Simulation summary

RhNaF6 (R-3, #148) (-1.6% biaxial strain in the (0001) plane) was studied in MS0, where its density of states within about 0.2 eV of the Fermi level equals 0.619 states/eV per atom, its spin polarisation near the Fermi level equals -100 % and its largest spin moment on one atom equals 1.198 μB.